Computed values

GaAl4AsSb4(11-20) surface [R3m, #160], 8.6 Å thin film by PBEsol+D3(BJ) (remark: doubtful: it includes the strain energy of another functional's geometry) → specific surface energy 0.86 J m-2
Nb4B2SnGe(11-20) surface [P-6m2, #187], 6.5 Å thin film by DFT-r2SCAN → specific surface energy 2.51 J m-2
Ag5Cu4 [P-3m1], (10-10) surface, 9.6 Å film by GAM (remark: doubtful: it includes the strain energy of another functional's geometry) → specific surface energy 0.75 J m-2
Zr3In2Al(110) surface [P4/mmm, #123], 4.4 Å thin film by SevenNet-0 (machine-learned potential) → specific surface energy 1.37 J m-2
Y2TeS(11-20) surface [P63/mmc, #194], 10.0 Å thin film by PET-MAD-S 1.6 (machine-learned potential) → specific surface energy 0.93 J m-2
tetragonal strontium cobalt tungstate(100) surface, 8.3 Å thin film by DFT-PBEsol (remark: not the ground state) → specific surface energy 1.14 J m-2
Mg3Y3IrZn2(10-10) surface [P-62m, #189], 6.2 Å thin film by PET-MAD-S 1.6 (machine-learned potential) → specific surface energy 1.19 J m-2
ZrSnO4 [C2/c], (010) surface, 10.6 Å film by SevenNet-0+D3(BJ) (machine-learned potential) → specific surface energy 0.99 J m-2
L12 ZrPt3(111) surface [Pm-3m, #221], 9.2 Å thin film by DFT-r2SCAN → specific surface energy 1.89 J m-2
Sc6Sn2O(111) surface [Fm-3m, #225], 5.1 Å thin film by MACE-MPA-0 (machine-learned potential) → specific surface energy 1.04 J m-2
Sr2TiPtO6(100) surface [I4/m, #87], 11.0 Å thin film by DFT-HSE06 → specific surface energy 1.31 J m-2
Cu2NiAsS4(100) surface [I-42m, #121], 10.4 Å thin film by DFT-HSE06 (remark: doubtful: it includes the strain energy of another functional's geometry) → specific surface energy 0.25 J m-2
Zr8N2O(010) surface [C2/m, #12], 7.6 Å thin film by r2SCAN+rVV10 → specific surface energy 2.36 J m-2
NaPbIrH6 [F-43m], (110) surface, 10.4 Å film by DFT-r2SCAN → specific surface energy 0.26 J m-2
Ag8In2Sn [C2/m], (100) surface, 14.3 Å film by DFT-PBEsol → specific surface energy 0.99 J m-2
FePtCu2 [I-4m2], (100) surface, 5.5 Å film by DFT-PBEsol → specific surface energy 2.15 J m-2
Ti2Ni2Sn(100) surface [P42/mnm, #136], 10.1 Å thin film by GAM (remark: doubtful: it includes the strain energy of another functional's geometry) → specific surface energy 2.19 J m-2
W2RuIr4Cu [P3m1], (11-20) surface, 4.1 Å film by DFT-HSE06 (remark: doubtful: it includes the strain energy of another functional's geometry) → specific surface energy 3.11 J m-2
SrCuBiS3(001) surface [P21/m, #11], 8.4 Å thin film by PBEsol+D3(BJ) (remark: doubtful: it includes the strain energy of another functional's geometry) → specific surface energy 0.71 J m-2
L10 VIr(101) surface, 17.4 Å thin film by PET-OMat-S (machine-learned potential) → specific surface energy 2.10 J m-2
AuAsTe [Pnma], (001) surface, 8.6 Å film by mBEEF (remark: doubtful: it includes the strain energy of another functional's geometry) → specific surface energy 0.65 J m-2
TiBi2 [I4/mcm], (101) surface, 8.9 Å film by DFT-r2SCAN → specific surface energy 0.69 J m-2
Mo2RuTe4(010) surface [P-1, #2], 13.9 Å thin film by LAK (remark: doubtful: it includes the strain energy of another functional's geometry) → specific surface energy 0.20 J m-2
Y8RuCu2(110) surface [C2/m, #12], 9.6 Å thin film by DFT-r2SCAN → specific surface energy 1.13 J m-2